Formula & Symmetry & System & Functional & Remark & E$_{surf}$ [J/m^2] \\
\hline
N-phase NaNbO$_{3}$ (11-20) surface & - & 8.2 Å thick film & PET-MAD-S 1.6 (machine-learned potential) & - & 1.11 \\
NiCuIn & P3m1 & (11-20) surface, 4.3 Å film & PET-OMat-S (machine-learned potential) & - & 0.99 \\
VS$_{2}$ (100) surface & P4$_{2}$/mnm & 14.2 Å thick film & SevenNet-l3i5 (machine-learned potential) & - & -0.03 \\
SnSi$_{5}$C$_{2}$ (010) surface & Cm & 5.4 Å thick film & r²SCAN & doubtful: it includes the strain energy of another functional's geometry & 1.40 \\
Hg$_{3}$STe$_{2}$ (11-20) surface & P3m1 & 6.7 Å thick film & PET-MAD-S 1.6 (machine-learned potential) & - & 0.18 \\
L11 PtCo (11-20) surface & - & 8.1 Å thick film & MEAM (force field) & - & 2.30 \\
BaAu$_{2}$PbO$_{4}$ (010) surface & C2/m & 9.5 Å thick film & SevenNet-l3i5 (machine-learned potential) & - & 0.29 \\
GaBP2 & P3m1 & (11-20) surface, 5.2 Å film & MACE-MPA-0 (machine-learned potential) & - & 0.43 \\
TaMo$_{4}$ (0001) surface & R-3m & 9.1 Å thick film & PBEsol & - & 3.21 \\
hexagonal Na$_{3}$P (0001) surface & P6$_{3}$/mmc & 17.7 Å thick film & PBE & - & 0.32 \\
pyrite PdSe$_{2}$ (100) surface & - & 9.3 Å thick film & PBEsol & - & 0.35 \\
GeSiO$_{4}$ (010) surface & Cmmm & 12.3 Å thick film & r²SCAN & doubtful: it includes the strain energy of another functional's geometry & 1.28 \\